Simulation summary

Calculations on a pair made of a S substitutional on O and a Mg substitutional on Hf (S<sub>O</sub>–Mg<sub>Hf</sub>) in monoclinic hafnium oxide in P2<sub>1</sub>/c (charge state 0, at the O site coordinated by 3 Hf at 2.04–2.14 Å) with DFT-r2SCAN yield a Bader charge of one O atom 1.7 Å from the defect center of -1.23 e, a Bader charge of one O atom 2.2 Å from the defect center of -1.32 e, a Bader charge of one O atom 2.3 Å from the defect center of -1.37 e, a Bader charge of one Hf atom 2.5 Å from the defect center of 2.56 e, a Bader charge of one Hf atom 2.7 Å from the defect center of 2.56 e and a Bader charge of one O atom 2.8 Å from the defect center of -1.38 e. Calculations on a Ga atom (bonded to 4 O; 3.33 Å from the defect) at an O vacancy holding one H (charge +1; as H on metal; the missing O was bonded to 3 Ga and 1 Zn; nearest metals Ga at 1.8 Å, Ga at 2.0 Å, Ga at 2.4 Å, Zn at 2.6 Å and Ga at 3.6 Å) in amorphous In-Ga-Zn oxide (In:Ga:Zn = 1:4:1) with DFT-r2SCAN (remark: not checked against measurements; a learned potential made the glass; without the cell's charged background, about 0.2 eV higher per unit of positive charge; with the core hole its sign may differ) yield an initial-state contribution to the Ga 1s binding energy shift from the average over Ga atoms in the defect-free film of -0.42 eV and an initial-state Ga 1s core-level binding energy shift relative to the same atom in the defect-free structure of 0.09 eV. Calculations on a pair made of a Si substitutional on In and a Mo substitutional on In (Si<sub>In</sub>–Mo<sub>In</sub>) in bixbyite indium oxide (charge +2, spin 1, on the In site with 6 O at a mean 2.19 Å and the In site with 6 O at a mean 2.19 Å, about C1 symmetry, nucleus: In with 6 O at 2.15 to 2.37 Å, 3.3 Å from the atom with the most spin) with PBEsol on HSE06 geometries (remark: the isotropic part lacks core polarization) yield an A<sub>iso</sub>(¹¹⁵In) of 316 MHz and a ¹¹⁵In anisotropic HF coupling A<sub>aniso</sub> (A∥ = A<sub>iso</sub> + 2A_aniso) of 1.23 MHz. With DD-r2SCAN, we obtain for a pair made of a H interstitial defect and a Be substitutional on Ga (H<sub>i</sub>–Be<sub>Ga</sub>) in wurtzite gallium nitride in P6<sub>3</sub>mc (lowest-energy structure taken separately for each charge) (remark: not checked against measurements) a relaxation volume ΔV<sub>rel</sub> of the 0 charge state of -1.7 Å^3, a slope of the defect formation energy versus biaxial strain in the (001) plane (tensile positive) for charge state 0 of 139 meV/% and a strain derivative of the defect formation energy under uniaxial tension along [100], charge state 0 of 47 meV/%.